Simulation summary

crystal	symmetry	theory	result
CsPS2	R-3m	LDA	volume 22.5 Å³ per atom
ZnBe4Se2Te3	I-4m2	r2SCAN+rVV10+SOC	formation energy -0.60 eV per atom